First-principles data

Task: estimate the HSE06 result for a substitutional N impurity at the O site (NO) (site 3 of 4) in magnesium zinc oxide Mg<sub>5</sub>ZnO<sub>6</sub> (space group #10) (with 8.33% nitrogen).
Answer: computed largest eigenvalue gap in the neighborhood of the Fermi level 3.346 eV, computed energy gap between occupied and unoccupied states 0.000 eV, net μ<sub>spin</sub> per cell 1 Bohr magnetons and maximum atom-resolved spin moment 0.492 Bohr magnetons

Task: estimate the PBE result for the (111) surface of diamond-cubic Ge (space group Fd-3m) (13.3 Å film, hydrogen-capped).
Answer: distance between the slab's top and bottom atomic planes, not counting H 10.67 angstrom and shortest distance between non-H atoms 2.479 angstrom

Task: estimate the MACE-MPA-0 (machine-learned potential) result for the tungsten iridium oxide WIrO<sub>4</sub> (space group #65) (remark: doubtful: it relaxed to a cell whose proportions differ from the given one's by over 8%).
Answer: mean atomic volume 11.7 Å3/atom

Task: estimate the LDA result for the (111) surface of Ta (space group Im-3m) (6.7 Å film).
Answer: WF 4.05 eV
In experiments on it, the work function is 4 eV (single crystal, (111) face, linear temperature fit extrapolated to 0 K, thermionic emission).

Q: What does MACE-MPA-0 (machine-learned potential) give for Cd<sub>2</sub>ZnSSe<sub>2</sub> (space group #119)?
A: The mean atomic volume is 26.7 Å3/atom.

Q: What does r2SCAN+D3(BJ) give for a neutral Se-site vacancy (VSe) (next to 2 Sn and 1 Ti) in TiSnSe<sub>2</sub>Te<sub>2</sub> (space group #6) (calculated in a cell of 24 atoms)?
A: The mean radial displacement of the defect's first coordination shell (positive outward) is -0.026 angstrom and the maximum displacement of a host atom from its unrelaxed position is 0.499 angstrom.

Q: What does PBEsol give for a (1 1 0)-oriented L21 NbRu<sub>2</sub>Al surface (t<sub>film</sub> = 8.7 Å)?
A: The WF is 4.58 eV.

Q: What does MS2 give for a 2D sheet of tungsten disulfide (WS<sub>2</sub>) (space group #194) (3-layer stack) (remark: doubtful: it includes the strain energy of another functional's geometry)?
A: The cleavage energy is -0.07 J m-2.

Q: What does PBEsol give for the hafnium molybdenum carbide Hf<sub>3</sub>MoC<sub>4</sub> (space group #166)?
A: The lattice constant a is 3.204 angstrom and the c-axis lattice parameter is 31.36 angstrom.

Task: estimate the HSE03 result for a 2D sheet of ordered AlTe<sub>0.5</sub>Se<sub>0.5</sub> (remark: doubtful).
Answer: conduction band minimum below the vacuum level 3.54 eV

Q: What does LDA give for a sheet of FeS (space group P4/nmm) (3 layers) (remark: doubtful)?
A: The average DOS within approximately ±0.2 eV of the Fermi level is 0.529 states/eV per atom.

Q: What does PBEsol+U give for Sr<sub>2</sub>ZnTeO<sub>6</sub> (space group #225)?
A: The conduction-band effective mass is 0.25 m_e.

Q: What does PBEsol give for a neutral Al vacancy in hcp Al (space group P63/mmc) (36-atom cell)?
A: The average DOS within approximately ±0.4 eV of the Fermi level is 0.450 states/eV per atom.

Q: What does r2SCAN give for a neutral Co-site vacancy (VCo) in γ′-TaCo<sub>3</sub> (supercell of 32 atoms, under cobalt-rich conditions)?
A: The formation enthalpy is 2.20 eV.

Q: What does HSE06+D3(BJ) give for ordered Na<sub>1.25</sub>Li<sub>0.75</sub>O (space group #215)?
A: The computed electronic band gap is 4.06 eV.

Q: What does PBE+D3(BJ) give for BiSbSTe<sub>2</sub> (space group #160)?
A: The computed lowest direct bandgap is 0.175 eV.

Task: estimate the PBE result for a (11-20)-oriented BaYbPBr surface (space group #160) (t<sub>film</sub> = 8.9 Å).
Answer: mean nearest-neighbour (NN) spacing 2.879 angstrom, slab thickness d between the centres of the outermost atoms 6.994 angstrom and min. internuclear distance 2.758 angstrom

Q: What does r2SCAN give for a neutral As-on-Ga antisite in CuPt-ordered InGaAs2 (space group R3m) (28-atom cell, from the pure elements)?
A: The formation enthalpy is 2.01 eV.

Task: estimate the r2SCAN result for a film, in (010) orientation, of lanthanum borate (LaBO<sub>3</sub>) (~8 Å thick).
Answer: ionization energy 6.57 eV

Task: estimate the GLLB-SC result for Sn2Ge2SeTe3 (space group Cm).
Answer: hole effective mass (harmonic mean over directions) 0.260 m_e

Q: What does AM05 give for a (10-11)-oriented surface of LaCu<sub>2</sub> intermetallic (space group #191) (t<sub>film</sub> = 5.3 Å) (remark: doubtful: it includes the strain energy of another functional's geometry)?
A: The surface energy γ is 1.08 J m-2.

Q: What does PET-OMAD-S (machine-learned potential) give for a neutral In-site vacancy (VIn) in silver indium telluride (AgInTe<sub>2</sub>) (space group #160) (28-atom supercell, elemental reference states)?
A: The formation enthalpy is 1.52 eV.

Task: estimate the PBE result for a (11-20)-oriented surface of CaMg<sub>2</sub>Bi<sub>2</sub> intermetallic (space group #164) (t<sub>film</sub> = 9.6 Å).
Answer: mean nearest-neighbour (NN) spacing 2.982 angstrom, slab thickness d between the centres of the outermost atoms 7.637 angstrom and min. internuclear distance 2.909 angstrom

Q: What does r2SCAN give for a (11-20)-oriented surface of hafnium selenide HfSe (space group #187) (t<sub>film</sub> = 3.5 Å)?
A: The mean nearest-neighbour (NN) spacing is 2.708 angstrom, the slab thickness d between the centres of the outermost atoms is 2.667 angstrom and the min. internuclear distance is 2.708 angstrom.